According to DFT (r2SCAN), La2AuSi3 (P-6m2) has a formation energy per atom of -0.84 eV atom⁻¹.

At the MACE-MPA-0 (machine-learned potential) level, BaGa2Se4 (I4/m) (remark: without LO-TO splitting) shows a highest phonon wavenumber at q = 0 (without LO–TO splitting) of 270 cm⁻¹.